Calculated properties

crystal, space group, method, result
monoclinic Ca2GaSnN, #11, r2SCAN meta-GGA, B0 53 GPa
monoclinic K2BeO2, #14, r2SCAN meta-GGA, theoretical density 2.49 g/cm^3; energy above the convex hull of competing phases 1 meV per atom; E_coh per atom 4.24 eV atom⁻¹